With LAK on r²SCAN geometries, we obtain for an O atom (bonded to 2 In and 2 Zn; 2.97 Å from the defect) at an O vacancy holding one H (charge +1; as H on metal; the missing O was bonded to 1 In and 2 Zn; nearest metals Zn at 1.8 Å, In at 2.2 Å, Zn at 2.3 Å, In at 2.8 Å and Ga at 3.1 Å) in amorphous InGaZnO4 (cooled at 270 K/ps) (remark: such values missed their lab check; a learned potential made the glass; includes a lasting rearrangement of the glass) a ¹⁷O quadrupolar coupling constant C_Q of 1.84 MHz.
With LAK on r²SCAN geometries, we obtain for a Zn atom (bonded to 4 O and 1 H; to 4 O without the defect; 1.87 Å from the defect) at interstitial H (charge -1; as H on metal; nearest metals In at 1.8 Å, Zn at 1.9 Å, In at 2.3 Å, Ga at 2.5 Å and Zn at 3.4 Å) in amorphous mixed oxide of indium, gallium and zinc in the atomic proportions 5:1:3 (remark: such values missed their lab check; a learned potential made the glass; usually not the lowest form at this charge; the sign means little, as η is near 1) a ⁶⁷Zn quadrupolar coupling constant C_Q of -13.0 MHz.
With r²SCAN molecular dynamics, we obtain for the recoil ejection of H from the surface of amorphous SiO2 with 2.1 OSiMe3 and 2.1 OH per nm² (kick along the outward normal to the H atom, which has 1 H-C bond to the surface and is outermost, 1.45 nm² cell at 0 K, one trajectory after a recoil of 4.964 eV) (remark: a learned potential made the glass) a force pulling the H atom back toward the surface at 1.86 fs of 4.42 eV/Å, a force pulling the H atom back toward the surface at 4.44 fs of 3.51 eV/Å, a force pulling the H atom back toward the surface at 8.74 fs of 1.09 eV/Å, a force pulling the H atom back toward the surface at 20 fs of 0.15 eV/Å and a force pulling the H atom back toward the surface at 42.08 fs of 0.01 eV/Å.
With r²SCAN+rVV10, we obtain for CH$_3$ substituting for N in freestanding monolayer h-BN (remark: the same atoms are lower as another defect; depends on the cell's size; a lower bound, as the guest's own compounds aren't counted; not checked against measurements) a formation energy in the neutral charge state in the B-rich limit, with C referenced to graphite and H to gas-phase H$_2$ of 0.79 eV and a formation energy in the neutral charge state in the N-rich limit, with C referenced to graphite and H to gas-phase H$_2$ of 3.48 eV.
With ωB97M-V//ωB97X-D3(BJ), we obtain for the gas-phase ion-pair formation e⁻ + PtHMe3 → PtHMe2⁺ + CH3⁻ + e⁻ (remark: not checked against measurements) a thermodynamic energy threshold E$_{thr}$ at 0 K of 8.67 eV.
Calculations on the point defect Li$_\text{Sn}$ in rutile SnO$_2$ in P4$_2$/mnm, #136 with r2SCAN meta-GGA (remark: the spin is unsure) yield an unpaired-electron count n$_{unp}$ at a net charge of -1 of 2, an unpaired-electron count n$_{unp}$ at a net charge of -2 of 1, an unpaired-electron count n$_{unp}$ at a net charge of -3 of 0.0, an on-site magnetic moment of Li in the -1 charge state, integrated over the PAW sphere of -0.01 Bohr magnetons and an on-site magnetic moment of Li in the -2 charge state, integrated over the PAW sphere of 0.00 Bohr magnetons.
With RPBE ΔSCF on r²SCAN+rVV10 geometries, we obtain for a surface Ru atom (bonded to 6 Al and 4 Ru, and to O of the adsorbate; level with the adsorbate-free surface's top heavy atom; one of 4 alike) beside reacted O2 (split into 2 × O (on Al and Ru)) on pristine RuAl(110) (coverage 1.00 per nm²) (remark: its lab check passed, but had no case like this; other products may be lower) an E$_B$(Ru 3d5/2) − E$_B$(substrate Ru 3d5/2) of -0.09 eV.
With r²SCAN + transition-state theory with a kT/h prefactor, we obtain for a regular Ga-O bond near the interface of amorphous Al2O3 on amorphous InGaZnO4 (1.1 Å into the amorphous InGaZnO4 from interface 2, total charge 0, reaction: Ga-O + H2 → Ga-H + H-O) (remark: one path at one site in one model; may include a change elsewhere in the stack; the bonds that change differ from those named; not checked against measurements) a base-10 logarithm of the zero-point-corrected forward rate in s⁻¹ at 125 °C of 6.1 and a base-10 logarithm of the zero-point-corrected forward rate in s⁻¹ at 400 °C of 9.1.
Calculations on the reaction TaF* + H* → Ta* + HF* on N-terminated ε-TaN(10-11) with harmonic transition-state theory on RPBE//rev-vdW-DF2 (remark: freeing the products takes more than this barrier; a reactant or product has no intact minimum) yield a log10 of the forward rate constant in s⁻¹ at 200 °C, per site at unit coverages of -23.5, a log10 of the forward rate constant in s⁻¹ at 300 °C, per site at unit coverages of -17.0 and a log10 of the forward rate constant in s⁻¹ at 400 °C, per site at unit coverages of -12.4.
Calculations on the electron-induced loss of a singly charged bromine cation from gas-phase RuBr(CO)$_2$ leaving neutral Ru(CO)$_2$ and 2 free electrons with B2GP-PLYP-D3(BJ)//ωB97X-D3(BJ) (remark: not checked against measurements) yield a thermodynamic energy threshold E$_{thr}$ at 0 K of 14.91 eV.
With optB88-vdW//rev-vdW-DF2, we obtain for the reaction NH3* → NH2* + H* on Si-terminated HfSi(210) (axes b < c < a) (remark: the same calculation in rev-vdW-DF2 missed its lab check) a transition-state energy relative to the adsorbed reactant of 1.21 eV and a transition-state energy referenced to the vapour-phase reactant of -0.11 eV.
With r²SCAN+rVV10, we obtain for the reaction Si-H + H2 → Si-H + H2 of one molecule with one Si-H bond in amorphous Si$_{44}$N$_{62}$H$_{26}$ (a model of SiN:H at 20 at.% H concentration) (at one 1.49 Å bond picked for a low transition state, with the attacked Si bonded to 1 H and 3 N, and the leaving H to 1 Si, in the product) (remark: the glass is a bond-switching model) a QTAIM charge of the attacked Si center of 3.00 e and a QTAIM charge of the molecule's attacking H atom of -0.69 e.
Calculations on polar orthorhombic (Pca21) Hf$_{0.5}$Zr$_{0.5}$O$_2$ with La on 3.12% of the cation sites and Ta on 3.12% of the cation sites (stress-free, one quasi-random Hf15Zr15LaTaO64 cell, lowest unconstrained path found for polarization reversal in 32 formula units) with HSE06 on r²SCAN+rVV10 geometries (remark: not checked against measurements) yield a barrier height for polarization switching of 48.8 meV per formula unit.
Calculations on a parallel bilayer of WSe2 in AbA BcB stacking (at -1% biaxial strain, sites lettered from the bottom, anions in capitals) with HSE06 on r²SCAN+rVV10 geometries (remark: not checked against measurements) yield a K-point valence band edge referenced to the upper vacuum level of -5.445 eV, a contribution of layer 1 from the bottom to the valence band maximum of 0.00 %, a contribution of layer 2 from the bottom to the valence band maximum of 100 %, a conduction band minimum at 0.55 of the way along Γ–K relative to the top vacuum level of -3.488 eV, a fraction of the CBM state localized on layer 1 from the bottom of 57 % and a fraction of the CBM state localized on layer 2 from the bottom of 43 %.
Calculations on CO$_2$ on fluorinated m-HfO$_2$(001) (7.6 bridging F/nm²) (coverage 0.95 per nm², intact) with HSE06-D3//r²SCAN+rVV10 (remark: not checked against measurements; one of several forms of this termination; the surface is metastable, as it has a lower form) yield an adsorption energy (negative if bound) of -0.52 eV.
With r²SCAN molecular dynamics, we obtain for the recoil ejection of O from the surface of bare α-Al2O3(1-102) (kick along the outward normal to the O atom, which has 3 O-Al bonds to the surface and is outermost, 1.22 nm² cell at 0 K, one trajectory after a recoil of 11.69 eV) an O rise (t = 4.62 fs) of 0.54 Å, an O rise (t = 9.76 fs) of 1.07 Å, an O rise (t = 14.81 fs) of 1.51 Å, an O rise (t = 22.38 fs) of 2.04 Å, an O rise (t = 32.19 fs) of 2.56 Å and an O rise (t = 44.05 fs) of 3.07 Å.
With HSE06 (partly with r²SCAN force constants) + T-matrix and Boltzmann transport, we obtain for the point defect P$_\text{Si}$ in β-Si$_3$N$_4$ in P6$_3$/m, #176 (charge +1, no free-carrier scattering, averaged over directions) (remark: the same calculation in r2SCAN missed its lab check on dopants that give free carriers; the defect's scattering is probably a little low; this method makes the pure crystal's conductivity far too high; a defect's relative effect may be much too large) a defect concentration giving Δκ$_L$/κ$_L$,0 = −10% at 300 K of 1.2e+20 cm^-3.
Calculations on ZrO$_2$:Ba (9.38 cat%) in the monoclinic P21/c phase with compensating V_O on 4.69% of sites (stress-free, one quasi-random Zr29Ba3O61 cell) with DFT-LDA (remark: not checked against measurements) yield a shortest pseudocubic lattice parameter of 5.109 Å, a length of the middle pseudocubic axis of 5.248 Å and a longest edge of the pseudocubic cell of 5.281 Å.
Calculations on the reaction Si-H + NH3 → Si-NH2 + H2 of one molecule with one Si-H bond in hydrogenated amorphous silicon carbide (SiC:H) with 42% H (modelled as Si40C44H60) (at one 1.5 Å bond picked for a low product, with the attacked Si bonded to 1 H and 3 C, and the leaving H to 1 Si, with the molecule beside it, before it reacts) with r²SCAN+rVV10 (remark: the glass is a bond-switching model; other bonds change too) yield a QTAIM charge of the attacked Si center of 2.71 e, a Bader charge on the leaving H atom of -0.67 e, a Bader charge q of the N from the incoming molecule of -1.33 e and a net atomic charge of the transferred H from Bader analysis of 0.43 e.
With r2SCAN meta-GGA, we obtain for the Σ5 (310)[001] symmetric tilt coincidence-site-lattice boundary in CsCl-type RhAl with Cl occupying the Rh site (substituting for Rh 1.2 Å from the boundary plane, one solute atom per 0.84 nm²) (remark: not checked against measurements; the solute relaxes over 1 Å off that site) a segregation energy relative to a substitutional site in bulk RhAl (negative = favorable segregation) of -2.19 eV.
Calculations on interstitial copper atom at a 30° Shockley partial dislocation in Ge in Fd-3m, #227 (Burgers vector 1/6⟨112⟩, line along ⟨110⟩, glide plane (111), core structure: glide set, with its core atoms paired along the line, one defect per 16.1 Å of line) with r2SCAN meta-GGA (remark: this method missed its lab check in Si) yield a defect–dislocation binding energy at midgap E$_F$, q = -1 at the core and q = +1 in the bulk, positive for attraction of 0.57 eV and a defect–dislocation binding energy for q = +1, positive for attraction of 0.42 eV.
Calculations on NO adsorbed on Mo(110) (1.12 nm² cell) with r²SCAN+rVV10//rev-vdW-DF2 yield an average chemisorption or physisorption energy per adsorbate at 14.3 per nm², negative if bound of -2.65 eV and an average chemisorption or physisorption energy per adsorbate at 17.8 per nm², negative if bound of -2.13 eV.
Calculations on the gas-phase dissociative electron attachment e⁻ + PhCOOH → C7H5O2⁻ (SMILES [O]C(=O)c1ccccc1) + H (parent molecule: benzoic acid) with PBE0-D3(BJ)//ωB97X-D3(BJ) (remark: not checked against measurements) yield a thermodynamic energy threshold E$_{thr}$ at 0 K of 1.08 eV.
With r²SCAN + spin-orbit coupling, we obtain for TaPd$_2$ in Immm, #71 (r2SCAN structure, axes a < b < c) an areal ballistic conductance for transport normal to the (001) plane of 0.467 ×10¹⁵ S/m², an areal ballistic conductance for transport normal to the (100) plane of 0.903 ×10¹⁵ S/m², an areal ballistic conductance for transport normal to the (010) plane of 0.883 ×10¹⁵ S/m², an areal ballistic conductance for transport normal to the (110) plane of 0.890 ×10¹⁵ S/m², an areal ballistic conductance for transport normal to the (101) plane of 0.888 ×10¹⁵ S/m² and an areal ballistic conductance for transport normal to the (011) plane of 0.827 ×10¹⁵ S/m².